With r2SCAN meta-GGA, we obtain for CdZn3S2Se2 in Cmm2 a hole mass (harmonic mean over directions) of 0.361 m_e. Calculations on SnSb<sub>2</sub>O<sub>6</sub> in C2/c, monoclinic with mBEEF yield a theoretical band gap of 0.0 eV. With DFT (PBEsol), we obtain for NaUN<sub>4</sub> in R-3m, rhombohedral a volume of 13 Å³/atom. With DFT-LDA, we obtain for Sb<sub>4</sub>S<sub>3</sub>Se<sub>2</sub>Te in P3m1, trigonal (under uniaxial strain of +1.5% in the [1-100] direction) a theoretical smallest direct gap of 0.260 eV. Calculations on Nb<sub>3</sub>VSe<sub>10</sub> in Pm, monoclinic with rev-vdW-DF2 yield a volume of 25 Å³/atom. Calculations on LaCo<sub>2</sub>Zn<sub>2</sub> in I4/mmm, tetragonal with r2SCAN meta-GGA yield a density of 7.712 g/cm³, a mean distance to the nearest neighbour of 2.482 Å, a lattice constant a of 4.055 Å, a lattice constant c of 10.15 Å and a mean distance from the Co site to its 5 nearest neighbours of 2.429 Å. Calculations on Ir<sub>5</sub>Ni in P4/mmm, tetragonal with GAM yield a density of states within about 0.2 eV of the Fermi level of 1.188 states/eV per atom. Calculations on C<sub>4</sub>H<sub>5</sub>F<sub>3</sub>O<sub>3</sub> in P-1, triclinic with r²SCAN+D4 yield a theoretical band gap of 5.5 eV. Calculations on Hf<sub>2</sub>MnOs<sub>3</sub> in R-3m, rhombohedral with DFT (PBEsol) yield a formation energy of -0.4 eV/atom. With LAK, we obtain for BiO<sub>2</sub> in I4<sub>1</sub>/amd, tetragonal a theoretical band gap of 0.0 eV. In experiments on BiO2 (monoclinic, C2/c), the optical gap is 2.0 eV (powder, UV-Vis diffuse reflectance). Calculations on ZnBi<sub>2</sub>Te in R3m, rhombohedral (using the ZnSb<sub>2</sub>Te cell parameters) with rev-vdW-DF2 yield an elastic constant C44 of 9.05 GPa and a Poisson's ratio (Hill average) of 0.375. Calculations on Li<sub>2</sub>SiTeO<sub>6</sub> in R3, rhombohedral with MS2 yield a hole mass (harmonic mean over directions) of 3.082 m_e. With DFT-LDA, we obtain for Ir3RhAl4 in P2/m a density of states within about 0.2 eV of the Fermi level of 0.514 states/eV per atom. With r²SCAN50, we obtain for Zn<sub>2</sub>STe in I-42d, tetragonal a theoretical band gap of 5.0 eV. Measurements on ZnS0.5Te0.5 (alloy) find a band gap of 2.36 eV. Calculations on Ti<sub>7</sub>FeN<sub>2</sub> in Fm-3m, cubic with HSE06 hybrid DFT (remark: not the ground state) yield a density of states within about 0.2 eV of the Fermi level of 0.486 states/eV per atom, a spin polarisation near the Fermi level of 28.26 % and a largest spin moment on one atom of 3.299 μB. Calculations on Ta2PdSb3 in P-4m2 with TPSS yield a density of states within about 0.2 eV of the Fermi level of 0.666 states/eV per atom. With HSE06 hybrid DFT, we obtain for La<sub>2</sub>S<sub>2</sub>HF in Pmmn, orthorhombic a volume of 19 Å³/atom. Calculations on NaTaF<sub>6</sub> in P4<sub>2</sub>/mcm, tetragonal with DFT (PBEsol) yield a hole mass (harmonic mean over directions) of 4.847 m_e. With MACE-MPA-0 (machine-learned potential), we obtain for LaB<sub>2</sub>C in R-3m, rhombohedral (remark: without LO-TO splitting) a highest zone-center phonon of 1320 cm-1. With MACE-MPA-0 (machine-learned potential), we obtain for HfO in P-62m (-2% uniaxial strain along [11-20]) a volume of 13 Å³/atom. Calculations on BiGaSeO<sub>6</sub> in P312, trigonal with DFT (PBEsol) yield a volume of 12 Å³/atom. Calculations on SiSSe in Ima2, orthorhombic with PBEsol+D3 yield a volume of 25 Å³/atom. With AM05, we obtain for NbMo in Pm-3m, cubic a volume of 16 Å³/atom. Calculations on CrAs in I4<sub>1</sub>md, tetragonal with MS1 yield a reflectance at 589 nm of 47.76 %, a refractive index at 589 nm of 3.517, an extinction coefficient at 589 nm of 2.555, a refractive index at 193 nm of 1.199 and an extinction coefficient at 193 nm of 2.228.